DFT results

Formula	Symmetry	System	Method	Remark	Electron band mass [m₀]
C2H7N3O2	P-1	at 2 GPa	HSE06+D3(BJ)	-	2.80
rhombohedral Pb4GeS2Se3	R-3m	-	r2SCAN+rVV10	doubtful	0.14